First-principles data

Calculations on trigonal Al₂AsSb (space group P3m1) (using the Ga₂AsSb cell parameters) with PBEsol yield a lowest zone-center optical phonon frequency (negative if imaginary) of 49.95 1/cm. Calculations on tetragonal Al₂GaAs₃ (aluminum gallium arsenide) (space group I4̄m2) (+3% (110) biaxial strain, out-of-plane dimension fixed) with LDA yield a lowest zone-center optical phonon frequency (negative if imaginary) of 81.97 1/cm. Calculations on a sheet of GaS with PBEsol yield a lowest zone-center optical phonon frequency (negative if imaginary) of 67.77 1/cm. Calculations on orthorhombic SiGe (space group Ama2) (+0.8% uniaxial strain parallel to [100]) with PBEsol yield a lowest zone-center optical phonon frequency (negative if imaginary) of 64.98 1/cm. Calculations on rhombohedral NbSi₃CGe₃ (space group R3m) with GFN1-xTB (tight binding) yield a lowest zone-center optical phonon frequency (negative if imaginary) of 56.13 1/cm. With PBEsol, we obtain for orthorhombic GeSiO₄ (space group Cmmm) (+1% (001) biaxial strain) a lowest zone-center optical phonon frequency (negative if imaginary) of 184.8 1/cm and an average ε_∞ of 3.910. Calculations on tetragonal ThAsSe (space group P4/nmm) with SevenNet-l3i5 (machine-learned potential) yield a lowest zone-center optical phonon frequency (negative if imaginary) of 45.81 1/cm. With PBEsol, we obtain for cubic Al₄PAs₃ (space group P4̄3m) (-2% uniaxial strain parallel to [001]) a lowest zone-center optical phonon frequency (negative if imaginary) of 92.27 1/cm. Calculations on tetragonal InAlSb₂ (indium aluminum antimonide) (space group P4̄m2) with PBEsol yield a lowest zone-center optical phonon frequency (negative if imaginary) of 47.02 1/cm. Calculations on orthorhombic ScNbO₄ (scandium niobium oxide) (space group Cmmm) (using the GaNbO₄ cell parameters) with PBEsol yield a lowest zone-center optical phonon frequency (negative if imaginary) of -71.18 1/cm. Calculations on Ti2SiGe (space group Pmmm) (+1.2% biaxial strain in the (100) plane) with PBE yield a lowest zone-center optical phonon frequency (negative if imaginary) of 65.17 1/cm. Calculations on hexagonal HfZr intermetallic (space group P6̄m2) with SevenNet-l3i5 (machine-learned potential) yield a lowest zone-center optical phonon frequency (negative if imaginary) of 64.38 1/cm. Calculations on Fe2CoPd (space group P4mm) with MACE-MPA-0 (machine-learned potential) yield a lowest zone-center optical phonon frequency (negative if imaginary) of 55.06 1/cm. With SevenNet-l3i5+D3(BJ) (machine-learned potential), we obtain for Mg2PCl (space group R3m) a lowest zone-center optical phonon frequency (negative if imaginary) of 66.85 1/cm. With AM05, we obtain for orthorhombic W₂MoSi₆ (tungsten molybdenum silicide) (space group C222) a lowest zone-center optical phonon frequency (negative if imaginary) of 157.4 1/cm. With LDA, we obtain for antifluorite Na₂S (+1.6% (001) biaxial strain) a lowest zone-center optical phonon frequency (negative if imaginary) of 188.2 1/cm.